According to PBEsol, the (11-20) surface plane of hexagonal HgP2 (P63/mmc) (t_film = 4.9 Å) has an electron affinity of 3.85 eV.
According to PET-OMat-S (machine-learned potential), the (110) surface plane of tetragonal AgRuScZr (P4mm) (t_film = 9.0 Å) has a surface energy of 1.30 J/m2.
At the HSE06 level, Mn2FeNiGe2 (Amm2) (remark: doubtful: it includes the strain energy of another functional's geometry) shows an energy of mixing from MnFeGe and MnNiGe in the P63/mmc structure of 5.434 meV/atom.
According to SevenNet-0 (machine-learned potential), Bi substituting for Te in monoclinic InNaSeTe (Cc) (1-in-8 replacement) has a substitution energy of 1.22 eV.
At the r²SCAN+D3(BJ) level, Sb substituting for Te in rhombohedral K3SeTaTe3 (R3m) (1-in-12 replacement) (remark: doubtful: it includes the strain energy of another functional's geometry) shows a substitution energy of 2.22 eV.
According to HSE06, Sn substituting for Zr in a sheet of Hf3Zr2Se10 (1 in 4) has an electron affinity of 5.41 eV.
At the r2SCAN level, O substituting for N (site 3 of 8) in monoclinic Al4InN8Sc3 (Pm) (doped with 6.25% oxygen) shows a computed widest gap near the Fermi level of 1.826 eV and a computed gap between filled and empty levels of 0.000 eV.
According to PBEsol, a neutral Fe-on-Zn antisite defect in hexagonal C2Fe4GaZn (P-6m2) (32-atom simulation cell) has a mean outward shift of the defect site's first shell of neighbours of -0.011 Å and a largest shift of a host atom of 0.023 Å.